Calculated properties

ωB97M-V/C-PCM//B3LYP-D4 gives H3PO4-assisted hydrolysis of the Si-O bond in the Si(CH2Cl)(CH3)2-OSiH3 cluster model of a silylated oxide or low-k film, in aqueous solution (microsolvated by 3 additional H2O, c(etchant) = 1 mol/L, direct path without an adduct) (remark: this method missed its lab check) a largest free energy barrier at 25 °C measured from the reactants or any preceding minimum of 118.5 kJ mol⁻¹ and a common logarithm of the transition-state theory (TST) rate per bond per second in 1 molar etchant at 25 °C of -8.0.
DLPNO-CCSD(T)/CBS//B3LYP-D4 plus ωB97M-V/SMD solvation gives the aqueous cleavage of the Si-H bond of SiH(NH2)2-H (a cluster model of hydrogen-rich nitride or polysilazane) by F⁻ (3 further explicit waters, etchant at 1 mol/L, associative path) (remark: this method missed its lab check) a largest free energy barrier at 25 °C measured from the reactants or any preceding minimum of 95.0 kJ mol⁻¹ and a common logarithm of the transition-state theory (TST) rate per bond per second in 1 molar etchant at 25 °C of -3.8.
DLPNO-CCSD(T)/CBS//B3LYP-D4 plus ωB97M-V/SMD solvation predicts that the aqueous cleavage of the Si-F bond of Si(OH)3-F by acid hydrolysis with H3O⁺ (4 further explicit waters, etchant at 1 mol/L, associative path) (remark: this method missed its lab check; probably too high, as the hydronium must stay beside the bond) has a largest free energy barrier at 25 °C measured from the reactants or any preceding minimum of 104.8 kJ mol⁻¹ and a common logarithm of the transition-state theory (TST) rate per bond per second in 1 molar etchant at 25 °C of -5.6.
LC-ωPBE-D3(BJ)/SMD//B3LYP-D4 gives the aqueous cleavage of the Zn-O bond of Zn(OH)(H2O)2-OZn(OH)(H2O)2 (a cluster model of an oxide of In, Ga, Zn or Sn, such as IGZO or ITO) by HF2⁻ (3 further explicit waters, etchant at 1 mol/L, an alternative to the lowest path found, a path on which the metal first binds the new group) (remark: this method missed its lab check; the metal has fewer neighbors than in many solids, so may react far more easily than its film; the metal may hold too few waters; ωB97M-V's barriers on metals are below measured ones; forms with a further bridge, which can be much lower, were left out) a largest free energy barrier at 25 °C measured from the reactants or any preceding minimum of 44.1 kJ mol⁻¹.
LC-ωPBE-D3(BJ)/SMD//B3LYP-D4 gives the reaction of aqueous OH⁻ with Si(SiH3)3-Cl (a cluster model of Si after halogen etching) that breaks the Si-Cl bond (no added explicit water, 1 mol L⁻¹ etchant, direct reaction path bypassing any adduct) (remark: this method missed its lab check; rough, as its top isn't a saddle; with so few waters the barrier may be far off) a largest free energy barrier at 25 °C measured from the reactants or any preceding minimum of 26.1 kJ mol⁻¹ and a common logarithm of the transition-state theory (TST) rate per bond per second in 1 molar etchant at 25 °C of 8.2.
PBE0-D3(BJ)/SMD//B3LYP-D4 gives the reaction of SiH(SiH3)(OH)-SiH3 with H2O2/HF in water (Si-Si bond oxidation, silicon cluster model) (+3 explicit H2O, [etchant] = 1 mol/L, preassociated, alternative to the lowest path, stepwise oxidation) (remark: this method missed its lab check) a largest free energy barrier at 25 °C measured from the reactants or any preceding minimum of 91.9 kJ mol⁻¹.
ωB97M-V/C-PCM//B3LYP-D4 gives the Si-Si bond oxidation step in aqueous H2SO5 for Si(OH)F-Si on a (100)-like edge of a ten-atom cage cluster cut from bulk Si and terminated with H (stepwise oxidation by 1 molar preassociated etchant with 3 added explicit waters) (remark: this method missed its lab check; a lower path may exist) a largest free energy barrier at 25 °C measured from the reactants or any preceding minimum of 91.5 kJ mol⁻¹ and a base-10 logarithm of the per-bond Eyring rate in s⁻¹ at 25 °C and a pre-associated etchant concentration of 1 mol L⁻¹ of -3.2.
LC-ωPBE-D3(BJ)/SMD//B3LYP-D4 predicts that Si–Si bond rupture in aqueous medium with HF2⁻ as the etching species (silicon represented by the cluster Si(SiH3)(OH)2–SiH3) (without additional explicit water molecules, etchant 1 mol L⁻¹, associative route) (remark: this method missed its lab check; with so few waters the barrier may be far off) has a largest free energy barrier at 25 °C measured from the reactants or any preceding minimum of 56.5 kJ mol⁻¹ and a common logarithm of the transition-state theory (TST) rate per bond per second in 1 molar etchant at 25 °C of 2.9.
r²SCAN-D4/SMD//B3LYP-D4 predicts that H3PO4 attack on a Zn(OH)(H2O)2-SH cluster representing ZnS with Zn–S bond rupture in aqueous medium (plus 3 explicit H2O, etchant conc. 1 M, route beginning with attachment of the incoming group to the metal) (remark: this method missed its lab check; the metal has fewer neighbors than in many solids, so may react far more easily than its film; the metal may hold too few waters; ωB97M-V's barriers on metals are below measured ones) has a largest free energy barrier at 25 °C measured from the reactants or any preceding minimum of 53.5 kJ mol⁻¹ and a common logarithm of the transition-state theory (TST) rate per bond per second in 1 molar etchant at 25 °C of 3.4.
ωB97M-V/SMD//B3LYP-D4 gives silicon native-oxide cluster Si(OSiH3)(SiH3)2-H: Si-H cleavage by aqueous OH⁻ with N(CH3)4⁺ (associative route in 1 M pre-associated etchant with 3 extra explicit solvent waters) (remark: this method missed its lab check; rough, as its top isn't a saddle) a largest free energy barrier at 25 °C measured from the reactants or any preceding minimum of 34.9 kJ mol⁻¹ and a base-10 logarithm of the per-bond Eyring rate in s⁻¹ at 25 °C and a pre-associated etchant concentration of 1 mol L⁻¹ of 6.7.
LC-ωPBE-D3(BJ)/SMD//B3LYP-D4 gives Si-O bond breaking by aqueous F⁻ etchant in the SiF3-OZr(OH)3 cluster model of Zr silicate (extra explicit waters: 3, etchant: 1 M, mechanism: associative, path: alternative to the lowest found) (remark: this method missed its lab check; the metal has fewer neighbors than in many solids, so may react far more easily than its film; the metal may hold too few waters; forms with a further bridge, which can be much lower, were left out) a largest free energy barrier at 25 °C measured from the reactants or any preceding minimum of 45.5 kJ mol⁻¹.
ωB97M-V/C-PCM//B3LYP-D4 gives the aqueous oxidation of the Si-C bond of Si(OH)2F-CH3 (a cluster model of a low-k organosilicate) by peracetic acid (microsolvated by 3 additional H2O, etchant at 1 M, multistep oxidative route, not the lowest identified) (remark: this method missed its lab check; probably too high, as this functional overestimates saddles with a long O-O bond) a largest free energy barrier at 25 °C measured from the reactants or any preceding minimum of 161.8 kJ mol⁻¹.
DLPNO-CCSD(T)/CBS//B3LYP-D4 plus ωB97M-V/SMD solvation predicts that the Si-Si bond of the silicon cluster model SiH3-SiH3 undergoing oxidation by HO2⁻ in aqueous solution (no further explicit waters, etchant at 1 mol/L, an alternative to the lowest path found, multistep oxidation) (remark: this method missed its lab check; with so few waters the barrier may be far off) has a largest free energy barrier at 25 °C measured from the reactants or any preceding minimum of 31.3 kJ mol⁻¹.
LC-ωPBE-D3(BJ)/SMD//B3LYP-D4 gives the aqueous cleavage of the Si-Sb bond of SiH2(OH)-SbH2 (a cluster model of antimony-doped silicon) by acid hydrolysis with H3O⁺ (3 additional explicit water molecules, 1 M etchant, associative mechanism) (remark: this method missed its lab check; probably too high, as the hydronium must stay beside the bond) a largest free energy barrier at 25 °C measured from the reactants or any preceding minimum of 99.3 kJ mol⁻¹ and a common logarithm of the transition-state theory (TST) rate per bond per second in 1 molar etchant at 25 °C of -4.6.
ωB97M-V/C-PCM//B3LYP-D4 gives the reaction of the OH⁻ anion with Ti(OH)3–OTi(OH)3 (model compound for TiO2) that cleaves the Ti–O linkage in water (etchant at 1 mol/L, no additional explicit waters, hydrolysis path) (remark: this method missed its lab check; the metal has fewer neighbors than in many solids, so may react far more easily than its film; the metal may hold too few waters; with so few waters the barrier may be far off; ωB97M-V's barriers on metals are below measured ones; forms with a further bridge, which can be much lower, were left out) a largest free energy barrier at 25 °C measured from the reactants or any preceding minimum of 30.8 kJ mol⁻¹ and a common logarithm of the transition-state theory (TST) rate per bond per second in 1 molar etchant at 25 °C of 7.4.
ωB97M-V/C-PCM//B3LYP-D4 predicts that Si-O bond cleavage of the Si(CH2Cl)(CH3)2-OSiH3 cluster for a silylated oxide or low-k film, via acid hydrolysis by H3O⁺ in water (microsolvated by 3 additional H2O, c(etchant) = 1 mol/L, direct path without an adduct) (remark: this method missed its lab check; probably too high, as the hydronium must stay beside the bond) has a largest free energy barrier at 25 °C measured from the reactants or any preceding minimum of 102.8 kJ mol⁻¹ and a common logarithm of the transition-state theory (TST) rate per bond per second in 1 molar etchant at 25 °C of -5.2.